DFT results

| Formula | Theory | Remark | Result |
|---|---|---|---|
| system of one S atom and an unsupported graphene layer with one vacant C site | transition-state theory on rev-vdW-DF2 on r²SCAN+rVV10 geometries | not checked against measurements; only between two bound sites, not for getting free; rough, by a factor of ten or more; no tunnelling | log10 of the rate of crossing the barrier through the sheet in s⁻¹ (from where it lands, 25 °C) -30.4; log10 of the rate of crossing the barrier through the sheet in s⁻¹ (from where it lands, 400 °C) -6.3 |
| one He atom on free-standing graphene with a six-atom hole (one ring) whose 6 rim atoms each carry one H | transition-state theory on r²SCAN+rVV10 | not checked against measurements; rough, by a factor of ten or more; no tunnelling | log10 of the rate of crossing the barrier through the sheet in s⁻¹ (per opening, from the gas at 1 bar, 25 °C) -0.5; log10 of the prefactor for crossing the barrier through the sheet in s⁻¹ (per opening, from the gas at 1 bar, 25 °C) 6.5; log10 of the rate of crossing the barrier through the sheet in s⁻¹ (per opening, from the gas at 1 bar, 400 °C) 3.7; log10 of the prefactor for crossing the barrier through the sheet in s⁻¹ (per opening, from the gas at 1 bar, 400 °C) 6.8 |
| lone Br atom on a substrate-free monolayer of hexagonal BN with one vacant B site | transition-state theory on RPBE-D3(0) on r²SCAN+rVV10 geometries | not checked against measurements; the atom probably desorbs more easily than it passes; rough, by a factor of ten or more; no tunnelling | log10 of the rate of crossing the barrier through the sheet in s⁻¹ (from where it lands, 25 °C) -27.8; log10 of the rate of crossing the barrier through the sheet in s⁻¹ (from where it lands, 400 °C) -5.7 |
| one He atom on free-standing pristine monolayer h-BN | transition-state theory on HSE06-D3(BJ) on r²SCAN+rVV10 geometries | not checked against measurements; rough, by a factor of ten or more; no tunnelling | log10 of the rate of crossing the barrier through the sheet in s⁻¹ (per opening, from the gas at 1 bar, 25 °C) -150.5; log10 of the rate of crossing the barrier through the sheet in s⁻¹ (per opening, from the gas at 1 bar, 400 °C) -63.1 |
| one CO molecule on free-standing monolayer h-BN with a four-atom hole (one N and its three neighbours) whose 6 rim atoms are replaced by O | transition-state theory on rev-vdW-DF2 on r²SCAN+rVV10 geometries | not checked against measurements; rough, by a factor of ten or more; no tunnelling | log10 of the rate of crossing the barrier through the sheet in s⁻¹ (per opening, from the gas at 1 bar, 25 °C) -9.0; log10 of the rate of crossing the barrier through the sheet in s⁻¹ (per opening, from the gas at 1 bar, 400 °C) -1.3 |
| one Ne atom on free-standing graphene with a six-atom hole (one ring) whose 6 rim atoms are replaced by N | transition-state theory on RPBE-D3(0) on r²SCAN+rVV10 geometries | not checked against measurements; rough, by a factor of ten or more; no tunnelling | log10 of the rate of crossing the barrier through the sheet in s⁻¹ (per opening, from the gas at 1 bar, 25 °C) 3.4; log10 of the rate of crossing the barrier through the sheet in s⁻¹ (per opening, from the gas at 1 bar, 400 °C) 5.4 |
| one CH$_4$ molecule on free-standing graphene with a 10-atom vacancy cluster (two fused rings) edged by 8 C-H groups (one H per rim carbon) | transition-state theory on RPBE-D3(0) on r²SCAN+rVV10 geometries | not checked against measurements; rough, by a factor of ten or more; no tunnelling | log10 of the rate of crossing the barrier through the sheet in s⁻¹ (per opening, from the gas at 1 bar, 25 °C) 3.9; log10 of the rate of crossing the barrier through the sheet in s⁻¹ (per opening, from the gas at 1 bar, 400 °C) 5.6 |
| single O$_2$ molecule on pristine free-standing 2D SiO$_2$ (hexagonal bilayer) | transition-state theory on HSE06-D3(BJ) on r²SCAN+rVV10 geometries | not checked against measurements; rough, by a factor of ten or more; no tunnelling | log10 of the rate of crossing the barrier through the sheet in s⁻¹ (per opening, from the gas at 1 bar, 25 °C) -4.8; log10 of the rate of crossing the barrier through the sheet in s⁻¹ (per opening, from the gas at 1 bar, 400 °C) 0.7 |
| pristine free-standing hexagonal SiO$_2$ bilayer with one Ar atom on it | transition-state theory on RPBE-D3(0) on r²SCAN+rVV10 geometries | not checked against measurements; rough, by a factor of ten or more; no tunnelling | log10 of the rate of crossing the barrier through the sheet in s⁻¹ (per opening, from the gas at 1 bar, 25 °C) -18.7; log10 of the rate of crossing the barrier through the sheet in s⁻¹ (per opening, from the gas at 1 bar, 400 °C) -5.0 |
| one He atom on free-standing monolayer 1H-MoS2 with one Mo vacancy | transition-state theory on HSE06-D3(BJ) on r²SCAN+rVV10 geometries | not checked against measurements; rough, by a factor of ten or more; no tunnelling | log10 of the rate of crossing the barrier through the sheet in s⁻¹ (per opening, from the gas at 1 bar, 25 °C) -15.4; log10 of the rate of crossing the barrier through the sheet in s⁻¹ (per opening, from the gas at 1 bar, 400 °C) -3.0 |
| lone Ar atom on a substrate-free monolayer of hexagonal BN with one vacant B site | transition-state theory on r²SCAN+rVV10 | not checked against measurements; rough, by a factor of ten or more; no tunnelling | log10 of the rate of crossing the barrier through the sheet in s⁻¹ (per opening, from the gas at 1 bar, 25 °C) -85.4; log10 of the prefactor for crossing the barrier through the sheet in s⁻¹ (per opening, from the gas at 1 bar, 25 °C) 5.3; log10 of the rate of crossing the barrier through the sheet in s⁻¹ (per opening, from the gas at 1 bar, 400 °C) -34.6; log10 of the prefactor for crossing the barrier through the sheet in s⁻¹ (per opening, from the gas at 1 bar, 400 °C) 5.6 |
| one He atom on free-standing pristine monolayer 1H-TaS2 | transition-state theory on RPBE-D3(0) on rev-vdW-DF2 geometries | not checked against measurements; rough, by a factor of ten or more; no tunnelling | log10 of the rate of crossing the barrier through the sheet in s⁻¹ (per opening, from the gas at 1 bar, 25 °C) -52.3; log10 of the rate of crossing the barrier through the sheet in s⁻¹ (per opening, from the gas at 1 bar, 400 °C) -19.4 |
| C/1H-WS$_2$ (one C atom, free-standing monolayer, one top-side V_S) | transition-state theory on r²SCAN+rVV10 | not checked against measurements; bonds of the sheet break open; only between two bound sites, not for getting free; rough, by a factor of ten or more; no tunnelling | log10 of the rate of crossing the barrier through the sheet in s⁻¹ (from where it lands from above, 25 °C) -74.8; log10 of the prefactor for crossing the barrier through the sheet in s⁻¹ (from where it lands from above, 25 °C) 13.1; log10 of the rate of crossing the barrier through the sheet in s⁻¹ (from where it lands from above, 400 °C) -25.8; log10 of the prefactor for crossing the barrier through the sheet in s⁻¹ (from where it lands from above, 400 °C) 13.1 |
| one Ne atom on free-standing pristine monolayer 1H-WSe2 | transition-state theory on RPBE-D3(0) on r²SCAN+rVV10 geometries | not checked against measurements; rough, by a factor of ten or more; no tunnelling | log10 of the rate of crossing the barrier through the sheet in s⁻¹ (per opening, from the gas at 1 bar, 25 °C) -129.1; log10 of the rate of crossing the barrier through the sheet in s⁻¹ (per opening, from the gas at 1 bar, 400 °C) -53.8 |
| single Se atom on freestanding pristine 1L h-BN | transition-state theory on RPBE-D3(0) on r²SCAN+rVV10 geometries | not checked against measurements; bonds of the sheet break open; the atom probably desorbs more easily than it passes; rough, by a factor of ten or more; no tunnelling | log10 of the rate of crossing the barrier through the sheet in s⁻¹ (from where it lands, 25 °C) -107.5; log10 of the rate of crossing the barrier through the sheet in s⁻¹ (from where it lands, 400 °C) -41.2 |
| one Xe atom on free-standing monolayer h-BN with a four-atom hole (one N and its three neighbours) whose 6 rim atoms are replaced by O | transition-state theory on rev-vdW-DF2 on r²SCAN+rVV10 geometries | not checked against measurements; rough, by a factor of ten or more; no tunnelling | log10 of the rate of crossing the barrier through the sheet in s⁻¹ (per opening, from the gas at 1 bar, 25 °C) -46.5; log10 of the rate of crossing the barrier through the sheet in s⁻¹ (per opening, from the gas at 1 bar, 400 °C) -17.5 |
| one Xe atom + pristine monolayer graphene (free-standing) | transition-state theory on r²SCAN+rVV10 | not checked against measurements; bonds of the sheet break open; rough, by a factor of ten or more; no tunnelling | log10 of the rate of crossing the barrier through the sheet in s⁻¹ (per opening, from the gas at 1 bar, 25 °C) -336.8; log10 of the prefactor for crossing the barrier through the sheet in s⁻¹ (per opening, from the gas at 1 bar, 25 °C) 5.0; log10 of the rate of crossing the barrier through the sheet in s⁻¹ (per opening, from the gas at 1 bar, 400 °C) -146.2; log10 of the prefactor for crossing the barrier through the sheet in s⁻¹ (per opening, from the gas at 1 bar, 400 °C) 5.2 |
| one Kr atom on free-standing monolayer h-BN with a triangular nine-atom hole (six B and three N) whose 9 rim atoms each carry one H | transition-state theory on rev-vdW-DF2 on r²SCAN+rVV10 geometries | not checked against measurements; rough, by a factor of ten or more; no tunnelling | log10 of the rate of crossing the barrier through the sheet in s⁻¹ (per opening, from the gas at 1 bar, 25 °C) 3.2; log10 of the rate of crossing the barrier through the sheet in s⁻¹ (per opening, from the gas at 1 bar, 400 °C) 5.0 |